First-principles data

Compound, System, measured, Theory, Remark, Result
orthorhombic BiVO4(010) on top of cubic BeS(110), -, -, r2SCAN+rVV10, -, W_sep 0.85 J m-2; shortest film–substrate distance 1.61 Å; interface dipole Δ -0.66 eV
orthorhombic BaPdS2(010) on top of TiO2(101) (P4_2/mnm), -, -, r2SCAN+rVV10, -, W_sep 0.58 J m-2; shortest film–substrate distance 2.63 Å; interface dipole Δ -1.32 eV
monoclinic Te2O5(001) on top of tetragonal ZrO2(100), -, -, r2SCAN+rVV10, -, W_sep 1.05 J m-2; shortest film–substrate distance 2.08 Å; interface dipole Δ 1.01 eV
YIr/c-BN(110) Schottky contact, -, -, r²SCAN, -, interfacial energy 2.89 J m-2
NiSb/Si(110) Schottky contact, -, -, r2SCAN with HSE06 band edges, this method failed its lab check, electron injection barrier 0.54 eV; hole injection barrier 0.58 eV
cubic GaP(110) on top of tetragonal AlGaAs2(100) [zincblende (110)], -, -, r2SCAN+rVV10, -, W_sep 2.03 J m-2; shortest cross-interface distance d_min 2.38 Å; interface dipole Δ 0.18 eV
Os/GaSb(001) Schottky contact, -, -, r2SCAN with HSE06 band edges, this method failed a lab check: a barrier's change between two contacts on one III–V crystal; this method failed a lab check: a barrier's change between two nitrides or other such compounds on Si or Ge, electron injection barrier 0.34 eV; hole injection barrier 0.20 eV
Zr in place of Ni at the interface of NiSi0.5Ge0.5(010) on Si0.5Ge0.5(001), 0.81×10¹⁴ per cm², -, r²SCAN, another sort of site lies lower; an idealized interface; this method failed its lab check, bulk-to-interface segregation energy ΔE_seg (NiSi0.5Ge0.5 bulk reference) -1.22 eV; change in electron barrier height upon doping -0.08 eV
hexagonal Zr(10-10) on top of triclinic HfZrO4(101) [baddeleyite (-101)], -, -, r2SCAN+rVV10, -, shortest film–substrate distance 2.13 Å; interface dipole Δ 0.95 eV
Fm-3m CoSi2(110) on F-43m YNiSb(110), -, -, r2SCAN+rVV10, this method failed a lab check: work of separation, W_sep 2.45 J m-2
P63mc CdSe(10-10) on P-3m1 BaMg2As2(10-11), -, -, r2SCAN+rVV10, -, W_sep 0.62 J m-2; shortest film–substrate distance 2.64 Å; interface dipole Δ 1.66 eV
cubic ZrO2(110) (distorted by relaxation) on top of cubic Fe(110), -, -, r2SCAN+rVV10, an idealized interface; this method failed its lab check, inverse interfacial capacitance density in the optical limit -0.9 m²/F; added EOT (electronic response only) -0.3 Å
monoclinic MoO2(10-1) on top of cubic PbSe(110), -, -, r2SCAN+rVV10, this method failed a lab check: work of separation, W_sep 0.60 J m-2
Pnma CaZrO3(010) on P-6m2 WC(10-10), -, -, r2SCAN+rVV10, this method missed its lab check, optical dielectric constant of the film along the surface normal 4.23
tetragonal HfO2(001)/tetragonal MnF2(100) heterointerface, -, -, r2SCAN+rVV10 with HSE06 band edges, -, hole barrier from HfO2 into MnF2 -0.45 eV; electron barrier from MnF2 into HfO2 1.04 eV
cubic Al(110) on top of InSe(0001) (P-6m2), -, -, r2SCAN+rVV10, this method failed a lab check: work of separation, W_sep 0.33 J m-2
cubic BAs(110) on top of tetragonal MgTa2O6(101), -, -, r2SCAN+rVV10, -, W_sep 1.21 J m-2; shortest film–substrate distance 1.46 Å; interface dipole Δ 1.42 eV
tetragonal TaP(103)/tetragonal PrSF(001), -, -, r2SCAN+rVV10 with HSE06 band edges, this method failed a lab check: a barrier's change between two metals on one substrate; 4f levels left out, electron injection barrier -0.06 eV; hole injection barrier 2.14 eV
"La5Si3/Si(111) Schottky contact, with segregated Er", -, -, r2SCAN with HSE06 band edges, this method failed its lab check; 4f levels left out, electron injection barrier 0.30 eV; hole injection barrier 0.82 eV
cubic Ca(111) on top of rhombohedral YOF(0001), -, -, r2SCAN+rVV10, -, shortest film–substrate distance 2.30 Å; interface dipole Δ 1.19 eV
Pm-3m HoHg(110) on P42/mmc PtS(101), -, -, r2SCAN+rVV10 with HSE06 band edges, this method failed a lab check: a barrier's change between two metals on one substrate; 4f levels left out, electron injection barrier 0.50 eV; hole injection barrier 1.07 eV
"HfO2 with a largely disordered CrHf overlayer, interfacial oxygen 4.5 nm⁻²", -, -, r2SCAN with HSE06 band edges, a learned potential made the glass; doubtful, hole injection barrier 4.42 eV
Re on Si(111), -, "Re on Si: Schottky barrier for electrons 0.77 eV ((100) face, n-type Si, polycrystalline metal, I-V)", r2SCAN with HSE06 band edges, -, electron injection barrier 0.55 eV; hole injection barrier 0.56 eV
AgMg(110) on Sc2O3(110) (bixbyite structure), -, -, r2SCAN+rVV10 with HSE06 band edges, -, electron injection barrier 1.77 eV
"Al2O3 with a crystalline Zr3WN4 overlayer, interfacial oxygen 2 nm⁻²", -, -, r2SCAN with HSE06 band edges, a learned potential made the glass; doubtful, hole injection barrier 4.504 eV
monoclinic NbAs2(20-1)/orthorhombic BiInO3(100), -, -, r2SCAN+rVV10 with HSE06 band edges, this method failed a lab check: a barrier's change between two metals on one substrate, hole injection barrier 2.15 eV
R-3m Ba3P2O8(01-15) on P63mc CdSe(10-10), -, -, r2SCAN+rVV10 with HSE06 band edges, -, hole barrier from Ba3P2O8 into CdSe -2.11 eV; electron barrier from CdSe into Ba3P2O8 3.49 eV
F-43m SiC(110) on P-43m Cu3VS4(110), -, -, r2SCAN+rVV10 with HSE06 band edges, -, hole barrier from SiC into Cu3VS4 -0.56 eV; electron barrier from Cu3VS4 into SiC -0.34 eV
La3In/Ge(110) Schottky contact, -, -, r²SCAN, -, interfacial energy -1.91 J m-2
"interface of In0.1875Ga0.8125N with GaN, pseudomorphic on In0.375Al0.625N(10−10)", -, -, HSE06 + spin-orbit coupling, -, electron barrier from In0.1875Ga0.8125N into GaN 0.389 eV; theoretical bandgap of In0.1875Ga0.8125N 2.445 eV; theoretical bandgap of GaN 2.883 eV
Co(0001) contact to phosphorene monolayer, -, -, r2SCAN+rVV10 with HSE06 band edges, "the sheet didn't stay whole; this method failed a lab check: a barrier's change between two contacts, against spectra", electron injection barrier 0.622 eV; hole injection barrier 0.895 eV
"ZrSi2/Si(001) Schottky contact, with segregated Ti", -, -, r²SCAN, -, interfacial energy 0.66 J m-2